rev-vdW-DF2 predicts that CHCNH(ads) on CoSi2(110) with Co/Si termination has a shortest bond from adsorbate C to surface Si of 1.91 Å, a shortest bond from adsorbate C to surface Co of 1.86 Å, a shortest bond from adsorbate N to surface Si of 1.85 Å, a C-H bond length within the adsorbate of 1.10 Å, a C-C bond length within the adsorbate of 1.37 Å and a C-N bond length within the adsorbate of 1.31 Å.